TiCl4 precursor or reactant on a fluorinated monoclinic ZrO2(-111) surface with 18.0 fluorine atoms per nm², molecularly adsorbed at 0.75 per nm²; r2SCAN+rVV10 (remark: partly dissociated, with a bond stretched by over 18%; the surface is metastable, as it has a lower form; a bond of the surface opens); net Bader charge on the adsorbate: 0.14 e; vacuum level shift on adsorption: 0.29 eV
the gas-phase dissociative ionization e⁻ + TaMe2 → TaMe⁺ + CH3 + 2 e⁻; r2SCAN-D4//ωB97X-D3(BJ) (remark: not checked against measurements); thermochemical threshold energy at 0 K: 9.81 eV
aqueous cleavage of the Si-N bond of Si(SiH3)(NH2)2-NHSiH3 (a cluster model of silicon-rich nitride) by H3PO4, microsolvated by 3 extra waters, 1 mol/L etchant, associative route; ωB97M-V/C-PCM//B3LYP-D4 (remark: this method missed its lab check; the change with temperature is unreliable; probably overstates the barrier, as another protonated group would leave first; ωB97M-V's Si-N barriers are far below those from measured etch rates); log10 of the Eyring rate per bond in s⁻¹ (80 °C, 1 mol/L of etchant): 1.0; log10 of the Eyring rate per bond in s⁻¹ (160 °C, 1 mol/L of etchant): 2.9
amorphous phase of In-Ga-Zn-O with 4:2:3 cation stoichiometry, In atom (bonded to 5 O; to 6 O without the defect; 2.49 Å from the defect) at an O vacancy holding one H (charge -1; as H on metal; the missing O was bonded to 1 In, 1 Ga and 2 Zn; nearest metals Ga at 1.7 Å, Zn at 2.1 Å, In at 2.5 Å, Zn at 2.9 Å and Zn at 3.5 Å); LAK on r2SCAN geometries (remark: such values missed their lab check, which had only other elements; a learned potential made the glass; it may ionize in a larger cell; metals trap two of the electrons, and in HSE06 such forms are almost never as stable as charge +1); quadrupole coupling C_Q of ¹¹⁵In: 253 MHz
vacuum-separated HfO2 (001) slab containing 6 cation layers and constructed from the monoclinic structure (space group P21/c), NH groups replacing surface oxygen one for one, 1 per 26 Å² on each face; HSE06 on r2SCAN+rVV10 geometries (remark: not checked against measurements; sensitive to the arrangement of H; the k-mesh can miss a band edge); electron affinity (from the bulk band edge, mean of both faces): 1.81 eV
clean Si(001)-2×1, reaction SiHCl3(g) → SiCl3* + H* (dissociative adsorption; SiCl3 goes to the Ge atom and H to the Si atom) at the two atoms of one dimer (bare Si and bare Ge), 2.36 nm² cell; transition-state theory on HSE06-D3(BJ)//r2SCAN+rVV10 (remark: r2SCAN+rVV10 missed its lab check on barriers); log10 of the rate of crossing the barrier in s⁻¹ (from the gas at 1 Torr, per free site, 400 °C): 1.7; log10 of the rate of crossing the barrier in s⁻¹ (from the gas at 1 Torr, per free site, 600 °C): 1.7; log10 of the rate of crossing the barrier in s⁻¹ (from the gas at 1 Torr, per free site, 800 °C): 1.7; log10 of the rate of crossing the barrier in s⁻¹ (from the gas at 1 Torr, per free site, 1000 °C): 1.7; log10 of the rate constant of crossing the barrier in s⁻¹ (from the adsorbed state, 400 °C): 8.6; log10 of the rate constant of crossing the barrier in s⁻¹ (from the adsorbed state, 600 °C): 9.3
gaseous P(OEt)2⁺, singlet, cation of: diethoxophosphorus; ωB97X-D3(BJ); Hirshfeld charge on the P atom: 0.61 e; least positive Hirshfeld charge on one ethoxo ligand: 0.19 e; most positive Hirshfeld charge on one ethoxo ligand: 0.20 e
SiCl3OCH(CH2N(CH3)2)(CH3) adsorbed on Ni-terminated δ-Ni2Si(100) (axes b < a < c); detailed balance with unit sticking on optB88-vdW//rev-vdW-DF2 (remark: the same calculation in rev-vdW-DF2 missed its lab check on binding energies); log10 of the desorption rate constant in s⁻¹ (200 °C): -0.5; log10 of the desorption rate constant in s⁻¹ (300 °C): 2.8; log10 of the desorption rate constant in s⁻¹ (400 °C): 5.1